Task: estimate the r2SCAN meta-GGA result for CuAlTeS [Cc, no. 9].
Answer: rms displacement at 298 K (Cu, a) 0.123 Å, rms displacement at 298 K (Cu, b) 0.125 Å, rms displacement at 298 K (Cu, c) 0.121 Å, rms displacement at 298 K (Al, a) 0.096 Å, rms displacement at 298 K (Al, b) 0.098 Å and rms displacement at 298 K (Al, c) 0.093 Å

Task: estimate the r2SCAN meta-GGA result for Zn2(BO3)(OH) [P21, no. 4].
Answer: rms displacement at 298 K (B, a) 0.109 Å, rms displacement at 298 K (B, b) 0.084 Å, rms displacement at 298 K (B, c) 0.110 Å, rms displacement at 298 K (O, a) 0.129 Å, rms displacement at 298 K (O, b) 0.104 Å and rms displacement at 298 K (O, c) 0.132 Å

Q: What does r2SCAN meta-GGA give for Ba2As2O5 [P21/c, no. 14]?
A: The rms displacement at 298 K (O, a) is 0.126 Å, the rms displacement at 298 K (O, b) is 0.127 Å and the rms displacement at 298 K (O, c) is 0.137 Å.

Task: estimate the r2SCAN meta-GGA result for AgScF4 [P21/c].
Answer: rms displacement at 298 K (Ag, a) 0.280 Å, rms displacement at 298 K (Ag, b) 0.249 Å, rms displacement at 298 K (Ag, c) 0.202 Å, rms displacement at 298 K (Sc, a) 0.121 Å, rms displacement at 298 K (Sc, b) 0.095 Å and rms displacement at 298 K (Sc, c) 0.093 Å

Task: estimate the r2SCAN meta-GGA result for alpha-magnesium sesquicarbide.
Answer: rms displacement at 298 K (Mg, a) 0.080 Å, rms displacement at 298 K (Mg, b) 0.083 Å, rms displacement at 298 K (Mg, c) 0.089 Å, rms displacement at 298 K (C, a) 0.072 Å, rms displacement at 298 K (C, b) 0.079 Å and rms displacement at 298 K (C, c) 0.087 Å

Q: What does r2SCAN meta-GGA give for chalcopyrite-type CuPN2?
A: The rms displacement at 298 K (Cu, c) is 0.100 Å, the rms displacement at 298 K (Cu, perpendicular to c) is 0.087 Å, the rms displacement at 298 K (P, c) is 0.052 Å, the rms displacement at 298 K (P, perpendicular to c) is 0.052 Å, the rms displacement at 298 K (N, c) is 0.064 Å and the rms displacement at 298 K (N, perpendicular to c) is 0.062 Å.

Q: What does r2SCAN meta-GGA give for La5B4N9 [Pbcm, no. 57]?
A: The rms displacement at 298 K (La, a) is 0.071 Å, the rms displacement at 298 K (La, b) is 0.072 Å, the rms displacement at 298 K (La, c) is 0.071 Å, the rms displacement at 298 K (B, a) is 0.068 Å, the rms displacement at 298 K (B, b) is 0.071 Å and the rms displacement at 298 K (B, c) is 0.068 Å.

Task: estimate the r2SCAN meta-GGA result for DyBi2O4I [P4/mmm, no. 123].
Answer: rms displacement at 298 K (I, c) 0.131 Å and rms displacement at 298 K (I, perpendicular to c) 0.106 Å

Task: estimate the r2SCAN meta-GGA result for Ho2Be2SiO7 [P-421m, no. 113].
Answer: rms displacement at 298 K (O, c) 0.068 Å and rms displacement at 298 K (O, perpendicular to c) 0.073 Å

Q: What does r2SCAN meta-GGA give for Na2PdO3 [C2/m, no. 12]?
A: The rms displacement at 298 K (O, a) is 0.074 Å, the rms displacement at 298 K (O, b) is 0.073 Å and the rms displacement at 298 K (O, c) is 0.075 Å.

Task: estimate the r2SCAN meta-GGA result for SrCa3Cu2O6 [Cm, no. 8].
Answer: rms displacement at 298 K (Sr, a) 0.065 Å, rms displacement at 298 K (Sr, b) 0.072 Å, rms displacement at 298 K (Sr, c) 0.070 Å, rms displacement at 298 K (Ca, a) 0.070 Å, rms displacement at 298 K (Ca, b) 0.084 Å and rms displacement at 298 K (Ca, c) 0.077 Å

Task: estimate the r2SCAN meta-GGA result for Li3BS3 (lithium orthothioborate) [Pnma, no. 62].
Answer: rms displacement at 298 K (S, a) 0.140 Å, rms displacement at 298 K (S, b) 0.124 Å and rms displacement at 298 K (S, c) 0.126 Å